Simulation summary

[PBE0-D3(BJ)] gas-phase reaction MoCl5(SMe2) → MoCl5 + Me2S: reactant Mo-S distance to the leaving group = 2.644 angstrom, Wiberg-Mayer bond order to the leaving group (total) = 0.40, relaxed force constant of the breaking bond = 71 N/m, QTAIM charge of the leaving ligand in the reactant = 0.21 e, ΔE_elec for dissociation into unrelaxed fragments = 143 kJ mol⁻¹